Simulation summary

MgCd2O3 (Cm) by DFT-PBEsol → E_form -1.6 eV per atom
Al₆As₂N₃P (P31m) by PET-OMAD-S (machine-learned potential) → bulk modulus B 106 GPa
cubic cadmium sulfide (F-43m) by revPBE+D3(BJ) → highest Γ-point phonon frequency of the simulation cell 290.1 cm^-1
HfO₈Ti₂Zr (Imm2), Sb incorporated on the Ti sublattice (site 1 of 2), 1 in every 6 substituted by DFT-PBE → substitution energy 5.7 eV